Calculated properties

rhombohedral YbTlS2 in R-3m by HSE06 → size of the largest magnetic moment inside any ytterbium atomic sphere 0.96 μ_B
orthorhombic CoEr2BaO5 in Immm by HSE06 (remark: 4f moments left out) → size of the largest magnetic moment inside any cobalt atomic sphere 2.46 μ_B
orthorhombic Co4LuBaO7 in Pna2_1 by HSE06 → size of the largest magnetic moment inside any cobalt atomic sphere 2.85 μ_B, size of the largest magnetic moment inside any oxygen atomic sphere 0.22 μ_B
orthorhombic Pa2Se4I in Ima2 by HSE06 → size of the largest magnetic moment inside any protactinium atomic sphere 0.93 μ_B